## CoAl, (110) film, about 8 Å thick, with Ru for the outermost Al
DFT (PBEsol) results
mean distance to the nearest neighbour: 2.445 Å
height between the outermost atoms: 6.074 Å
distance from a replaced site to the nearest atom of the rest of the film: 2.451 Å

## Mo2N (dimolybdenum nitride) (R-3m), (10-11)-oriented surface, 12.3 Å thick film
DFT (PBEsol) results
mean distance to the nearest neighbour: 2.095 Å
distance between the film's outermost nuclei: 10.55 Å
shortest distance between two atoms: 2.040 Å

## Heusler Ni2MnSn (Fm-3m), (110) surface, 8.4 Å film
DFT (PBEsol) results
mean distance to the nearest neighbour: 2.504 Å
distance between the film's outermost nuclei: 6.908 Å
shortest distance between two atoms: 2.453 Å

## Fe2Si (diiron silicide) (P-3m1), (10-10)-oriented surface, 6.8 Å thick film
DFT (PBE) results
mean distance to the nearest neighbour: 2.368 Å
distance between the film's outermost nuclei: 5.639 Å
shortest distance between two atoms: 2.335 Å

## PbBrI (P3m1), sheet, 1 layer
rev-vdW-DF2 results
mean distance to the nearest neighbour: 3.124 Å
height between the outermost atoms: 3.592 Å
lattice constant a: 4.486 Å

## In5Ag2(1 0 0) surface (C2/m), 10.0 Å thick film
DFT (PBEsol) results
remark: doubtful: the cells may differ in a second way, such as a distortion that only some of them made, so their differences needn't come from the stated change
mean distance to the nearest neighbour: 2.838 Å
distance between the film's outermost nuclei: 8.991 Å
shortest distance between two atoms: 2.759 Å

## LiSbS2(0 0 1) surface (C2/c), 8.2 Å thick film
DFT (PBEsol) results
mean distance to the nearest neighbour: 2.523 Å
distance between the film's outermost nuclei: 5.303 Å
shortest distance between two atoms: 2.393 Å

## ordered Mg0.5Zn0.5O(0 1 0) surface (Pmc2_1), 5.7 Å thick film
DFT (PBE) results
mean distance to the nearest neighbour: 1.895 Å
distance between the film's outermost nuclei: 3.699 Å
shortest distance between two atoms: 1.863 Å

## PtNi2Cu2Al5 (P3m1), (11-20) surface, 4.0 Å film
DFT-LDA results
mean distance to the nearest neighbour: 2.412 Å
distance between the film's outermost nuclei: 2.361 Å
shortest distance between two atoms: 2.353 Å

## CeS (cerium monosulfide) (Fm-3m), (1 1 0)-oriented surface, 4.0 Å thick film
DFT (PBE) results
mean distance to the nearest neighbour: 2.751 Å
distance between the film's outermost nuclei: 2.222 Å
shortest distance between two atoms: 2.751 Å

## Co3Si(0001) surface (P6_3/mmc), 7.9 Å thick film
DFT (PBEsol) results
mean distance to the nearest neighbour: 2.414 Å
distance between the film's outermost nuclei: 6.020 Å
shortest distance between two atoms: 2.406 Å

## InGaBi2 (P-4m2), (001) surface, 19.2 Å film
DFT (PBEsol) results
mean distance to the nearest neighbour: 3.004 Å
distance between the film's outermost nuclei: 18.02 Å
shortest distance between two atoms: 2.951 Å

## SnBaS2(0 1 0) surface (P2_1/c), 17.8 Å thick film
DFT-LDA results
mean distance to the nearest neighbour: 2.664 Å
distance between the film's outermost nuclei: 15.01 Å
shortest distance between two atoms: 2.488 Å

## ZrNF (P21/c), (001) surface, 7.9 Å film
DFT (PBEsol) results
mean distance to the nearest neighbour: 2.049 Å
distance between the film's outermost nuclei: 7.238 Å
shortest distance between two atoms: 1.868 Å

## ordered CoGe0.5Si0.5(0 0 1) surface (P2_1), 4.5 Å thick film
r2SCAN meta-GGA results
mean distance to the nearest neighbour: 2.270 Å
distance between the film's outermost nuclei: 3.701 Å
shortest distance between two atoms: 2.201 Å

## Ag (elemental silver) (R-3m), (11-20)-oriented surface, 4.3 Å thick film
r2SCAN meta-GGA results
mean distance to the nearest neighbour: 2.798 Å
distance between the film's outermost nuclei: 2.776 Å
shortest distance between two atoms: 2.768 Å

## CdZn2S2Se (Imm2), (100) surface, 3.9 Å film
DFT (PBEsol) results
mean distance to the nearest neighbour: 2.297 Å
distance between the film's outermost nuclei: 3.968 Å
shortest distance between two atoms: 2.234 Å

## WHfC(11-20) surface (P3m1), 6.2 Å thick film
DFT (PBE) results
mean distance to the nearest neighbour: 2.103 Å
distance between the film's outermost nuclei: 4.756 Å
shortest distance between two atoms: 2.000 Å

## Al5GaP2As4(0 1 0) surface (Cm), 6.0 Å thick film
DFT (PBE) results
mean distance to the nearest neighbour: 2.402 Å
distance between the film's outermost nuclei: 4.591 Å
shortest distance between two atoms: 2.343 Å

## TaC (tantalum monocarbide), (001) slab, approx. thickness 11 Å, Zr instead of the outermost Ta
DFT (PBEsol) results
mean distance to the nearest neighbour: 2.212 Å
height between the outermost atoms: 8.951 Å
distance from a replaced site to the nearest atom of the rest of the film: 2.207 Å

## ScYO3 (C2/m), (100) surface, 5.8 Å film
DFT (PBEsol) results
mean distance to the nearest neighbour: 2.109 Å
distance between the film's outermost nuclei: 4.333 Å
shortest distance between two atoms: 2.055 Å

## CuMg(1 1 0) surface (P4mm), 4.4 Å thick film
DFT (PBEsol) results
mean distance to the nearest neighbour: 2.522 Å
distance between the film's outermost nuclei: 3.300 Å
shortest distance between two atoms: 2.341 Å

## Al2In2AuCo(11-20) surface (R-3m), 8.4 Å thick film
DFT (PBE) results
mean distance to the nearest neighbour: 2.505 Å
distance between the film's outermost nuclei: 6.509 Å
shortest distance between two atoms: 2.356 Å

## Cd (cadmium metal) (I4/mmm), (0 0 1)-oriented surface, 7.2 Å thick film
r2SCAN meta-GGA results
mean distance to the nearest neighbour: 2.975 Å
distance between the film's outermost nuclei: 5.861 Å
shortest distance between two atoms: 2.931 Å